Simulation summary

Mg5Pt4Zn4 (space group P-1), neutral Pt vacancy, 26-atom cell by r2SCAN -> density of states within about 0.4 eV of the Fermi energy 0.289 states/eV per atom
Ru$_{3}$Sn$_{2}$S$_{2}$ (space group R$\bar{3}$m), neutral point defect V$_{\mathrm{Sn}}$ (6-fold site), 28-atom simulation cell, with respect to the elemental phases by MACE-MPA-0 (machine-learned potential) -> E$_{form}$ 2.0 eV
Zr$_{3}$TiCo$_{4}$Ge$_{4}$ (space group Cm) by PBEsol -> density of states within about 0.4 eV of the Fermi energy 0.818 states/eV per atom, mixing enthalpy with respect to P63mc TiCoGe and P63mc ZrCoGe 5.782 meV/atom
Zr$_{4}$C$_{3}$P (space group R$\bar{3}$m), (11$\bar{2}$0) face, 8.4 Å thin film by MACE-MPA-0 (machine-learned potential) -> surface energy σ 2.5 J m-2
LaIn$_{3}$Bi$_{2}$ (space group C2/c), (001) face, 18.4 Å thin film by PBEsol -> surface energy σ 0.4 J m-2
RhCo$_{3}$ (space group Pm$\bar{3}$m), (311) face, 6.5 Å thin film by PBEsol -> work function φ 4.7 eV
potassium chromite (space group C2/m) by r2SCAN -> maximum local spin moment 2.845 μB
Ga8Sn (space group I4/mmm), (101) surface, 8.0 Å film by HSE06 -> calculated electronic band gap 0.0 eV
Ra$_{2}$TeF$_{2}$ (space group I4/mmm), (100) face, 8.9 Å thin film by HLE16 -> EA 1.8 eV
Mn$_{2}$Ni$_{3}$ (space group C2/m) by r2SCAN (remark: doubtful: the cells may be in different spin or electronic states, so their differences needn't come from the stated change) -> total magnetic moment per atom 1.4 μ_B/atom
Rb2Hg2SnI4 (space group I4/mmm) by PBEsol (remark: without LO-TO splitting) -> highest optical phonon frequency at Γ 119 cm^-1
SrLaGa2 (space group P21/m) by rMS-RPBEl -> density of states within about 0.2 eV of the Fermi energy 0.678 states/eV per atom
MnCoAlB$_{2}$ (space group Amm2), (010) face, 8.7 Å thin film by PBEsol -> mean nearest-neighbor separation 1.971 Å, z$_{max}$ − z$_{min}$ of the slab's atomic positions 7.305 Å, separation of the closest pair of atoms 1.740 Å
LaAu$_{5}$Ga$_{2}$Sn (space group P4/mmm), neutral point defect V$_{\mathrm{Sn}}$, 36-atom simulation cell, with respect to the elemental phases by r²SCAN+SOC (remark: doubtful: it includes the strain energy of another functional's geometry) -> E$_{form}$ 0.5 eV
geikielite (MgTiO3) (space group R-3), Cr substituting for Mg, 1 in 14 by r²SCAN+rVV10 -> substitution energy 2.5 eV
Zn$_{5}$SSe$_{3}$Te (space group R3m), (11$\bar{2}$0) face, 8.0 Å thin film by MACE-MPA-0 (machine-learned potential) -> surface energy σ 0.3 J m-2
In$_{4}$AlN$_{2}$As$_{3}$ (space group R3m), (11$\bar{2}$0) face, 3.9 Å thin film by HSE06 (remark: doubtful: it includes the strain energy of another functional's geometry) -> surface energy σ 0.3 J m-2
Cu$_{2}$PdGeSe$_{4}$ (space group I$\bar{4}$2m), point defect P$_{\mathrm{Se}}$, substituted fraction x = 1/16 by WC -> density of states within about 0.4 eV of the Fermi energy 0.546 states/eV per atom
RuAl$_{6}$ (space group Cmcm), point defect Pb$_{\mathrm{Al}}$ (site 3 of 3), substituted fraction x = 1/24 by HSE06 -> density of states within about 0.4 eV of the Fermi energy 0.236 states/eV per atom
Mn$_{4}$Pt$_{4}$Ni$_{5}$ (space group I4/m) by PBEsol (remark: not the ground state) -> cell volume per atom 13 A^3/atom
InAlSeS (space group Pnma) by rev-vdW-DF2 -> hole eff. mass (directional harmonic avg.) 0.470 m0, mixing enthalpy with respect to Pnma InAlS$_{2}$ and Pnma InAlSe$_{2}$ -16.20 meV/atom
hR24-tungsten triboride (space group R$\bar{3}$m), (10$\bar{1}$0) face, 4.5 Å thin film by HSE06 -> density of states within about 0.2 eV of the Fermi energy 0.263 states/eV per atom
VSn$_{2}$ (space group I4/mcm), (101) face, 4.1 Å thin film by HSEsol (remark: doubtful: it includes the strain energy of another functional's geometry) -> surface energy σ 0.9 J m-2
Fr2Sb2As (space group Fmmm) by HSE06 -> calculated electronic band gap 0.8 eV
Pt$_{5}$Ag$_{3}$ (space group Amm2) by HISS -> cell volume per atom 16 A^3/atom
In$_{3}$Ga$_{3}$P$_{4}$Sb$_{2}$ (space group Cm) by r2SCAN -> hole eff. mass (directional harmonic avg.) 0.138 m0, mixing enthalpy with respect to Cm Ga$_{3}$P$_{2}$Sb and Cm In$_{3}$P$_{2}$Sb 8.653 meV/atom
copper bismuth oxide (space group I4/mmm), point defect Al$_{\mathrm{Cu}}$, substituted fraction x = 1/5 by r2SCAN -> substitution energy -4.1 eV
La5PAs4 (space group Immm), (010) surface, 6.1 Å film by HISS (remark: doubtful: this k-mesh is coarse for a metal) -> ionisation energy 4.0 eV
HfTi$_{7}$Al$_{2}$N$_{6}$ (space group P3m1), point defect B$_{\mathrm{N}}$ (site 1 of 6), dopant: B, 5.56% by HSE06 -> calculated E$_{LUMO}$ − E$_{HOMO}$ 0.000 eV
In2S3 (space group Cmc21), sheet, 2 layers by rVV10 -> hole eff. mass (directional harmonic avg.) 1.715 m0
Mg$_{2}$Cd$_{2}$STe$_{3}$ (space group Cm), (010) face, 8.9 Å thin film by r2SCAN -> surface energy σ 0.3 J m-2
BaMnPtO$_{6}$ (space group P312), (11$\bar{2}$0) face, 10.2 Å thin film by r2SCAN -> mean nearest-neighbor separation 1.907 Å, z$_{max}$ − z$_{min}$ of the slab's atomic positions 10.04 Å, separation of the closest pair of atoms 1.596 Å